At the r2SCAN on HSE06 geometries level, Y on La's site in hexagonal La2O3 (P-3m1) (charge +1, spin 1/2, about C1 symmetry, nucleus: La with 7 O at 2.33 to 2.80 Å, 2.8 Å from the atom with the most spin) (remark: the isotropic part lacks core polarization) shows an isotropic part of the ¹³⁹La hyperfine tensor of -14.4 MHz and a lanthanum-139 axial hyperfine parameter b (with A∥ = a + 2b) of -1.05 MHz.